First-principles data

At the LDA level, Cs2Rb2OAt2 (I4/mmm) (remark: doubtful) shows a ⟨ε$_{∞}$⟩ of 3.411 and an isotropically averaged refractive index n(λ → ∞) of 1.847.
According to PET-OMAD-S (machine-learned potential), Li2YSbTe3Se (Pm) has a Voigt–Reuss–Hill shear modulus of 19.35 GPa, a VRH Young's modulus of 48.92 GPa, a frequency of the highest optical mode at Γ in the computed cell of 266.4 cm⁻¹, a ΔH$_{mix}$ relative to Li$_{2}$YSbTe$_{4}$ (P2/m) and Li$_{2}$YSbSe$_{4}$ (P2/m) of -6.730 meV per atom, a ν$_{VRH}$ of 0.264 and a polycrystalline longitudinal sound velocity of 3.341 km s⁻¹.